Computed values

formula, functional, remark, migration barrier of the Zn_Cu–V_Cu complex in the [1-10] direction [eV], migration barrier of the Zn_Cu–V_Cu complex in the [33-2] direction [eV], Em of the Zn interstitial/interstitialcy along [1-10] [eV], Em of the Zn interstitial/interstitialcy along [33-2] [eV]
Zn diffusion along the Σ11 symmetric tilt grain boundary of fcc Cu with boundary plane (113) and tilt axis [1-10], DFT-r2SCAN, this method missed its lab check, 0.37, 0.86, 0.63, 0.64